Computed values

Compound	Symmetry	Theory	Result
LaY4Cu5	P4/mmm	r2SCAN	number of electrons in occupied 5d states per La atom 2.5; normalized first moment of the occupied La 5d projected density of states about EF -1.82 eV; number of electrons in occupied 4f states per La atom 0.2; normalized first moment of the occupied La 4f projected density of states about EF -1.39 eV; number of electrons in occupied 4d states per Y atom 2.2; normalized first moment of the occupied Y 4d projected density of states about EF -1.98 eV
hexagonal Sc₃NiPd₂Sn₃	P6̄2m	r2SCAN	number of electrons in occupied 5s states per Sn atom 1.4; normalized first moment of the occupied Sn 5s projected density of states about EF -8.10 eV; number of electrons in occupied 5p states per Sn atom 3.1; normalized first moment of the occupied Sn 5p projected density of states about EF -3.35 eV
orthorhombic Ba₇SiN₆	Pbcn	r2SCAN	number of electrons in occupied 5p states per Ba atom 5.9; barium 5p band centre (filled states only, valence band top at zero) -12.65 eV; number of electrons in occupied 3p states per Si atom 1.3; silicon 3p band centre (filled states only, valence band top at zero) -3.95 eV; number of electrons in occupied 2p states per N atom 4.7; nitrogen 2p band centre (filled states only, valence band top at zero) -1.19 eV
ZnNiP4O12	C2/c	r2SCAN+U	number of electrons in occupied 3d states per Zn atom 10; zinc 3d band centre (filled states only, valence band top at zero) -3.43 eV; number of electrons in occupied 3d states per Ni atom 8.2; nickel 3d band centre (filled states only, valence band top at zero) -1.82 eV; number of electrons in occupied 3p states per P atom 1.1; phosphorus 3p band centre (filled states only, valence band top at zero) -6.05 eV
hexagonal Ti₄InBiN₂	P6̄m2	r2SCAN	number of electrons in occupied 6s states per Bi atom 1.7; normalized first moment of the occupied Bi 6s projected density of states about EF -11.99 eV; number of electrons in occupied 6p states per Bi atom 3.3; normalized first moment of the occupied Bi 6p projected density of states about EF -3.96 eV; number of electrons in occupied 2p states per N atom 4.1; normalized first moment of the occupied N 2p projected density of states about EF -5.54 eV
orthorhombic Pt₅Cu₃	Cmmm	r2SCAN	number of electrons in occupied 5d states per Pt atom 9.0; normalized first moment of the occupied Pt 5d projected density of states about EF -3.28 eV; number of electrons in occupied 3d states per Cu atom 9.7; normalized first moment of the occupied Cu 3d projected density of states about EF -2.40 eV
trigonal Rb₃NaMn₂Br₉	P3̄m1	r2SCAN+U+rVV10	number of electrons in occupied 4p states per Rb atom 6.0; normalized first moment of the occupied Rb 4p projected density of states about EF -9.84 eV; number of electrons in occupied 3d states per Mn atom 5.2; normalized first moment of the occupied Mn 3d projected density of states about EF -3.88 eV; number of electrons in occupied 4p states per Br atom 5.6; normalized first moment of the occupied Br 4p projected density of states about EF -1.90 eV
rhombohedral CrV₃(PO₄)₆	R3	r2SCAN+U	number of electrons in occupied 2p states per O atom 4.9; oxygen 2p band centre (filled states only, valence band top at zero) -3.72 eV
K2SiSe3	C2/m	r2SCAN+rVV10	number of electrons in occupied 3p states per K atom 6.0; potassium 3p band centre (filled states only, valence band top at zero) -13.21 eV; number of electrons in occupied 3p states per Si atom 2.3; number of electrons in occupied 4p states per Se atom 4.8; selenium 4p band centre (filled states only, valence band top at zero) -1.68 eV
beta-Cu2P2O7	C2/m	r2SCAN	number of electrons in occupied 3d states per Cu atom 9.2; copper 3d band centre (filled states only, valence band top at zero) -1.78 eV; number of electrons in occupied 3p states per P atom 1.1; phosphorus 3p band centre (filled states only, valence band top at zero) -6.36 eV; number of electrons in occupied 2p states per O atom 5.1; oxygen 2p band centre (filled states only, valence band top at zero) -3.90 eV
hexagonal YSc₆Zr₂	P6̄m2	r2SCAN	number of electrons in occupied 4d states per Y atom 2.3; normalized first moment of the occupied Y 4d projected density of states about EF -1.18 eV; number of electrons in occupied 3d states per Sc atom 1.8; normalized first moment of the occupied Sc 3d projected density of states about EF -0.91 eV; number of electrons in occupied 4d states per Zr atom 3.1; normalized first moment of the occupied Zr 4d projected density of states about EF -1.17 eV
tetragonal La₂Pd₄Zn₃Al	P4̄m2	r2SCAN	number of electrons in occupied 3d states per Zn atom 10; normalized first moment of the occupied Zn 3d projected density of states about EF -7.38 eV; number of electrons in occupied 3p states per Al atom 2.3; normalized first moment of the occupied Al 3p projected density of states about EF -2.82 eV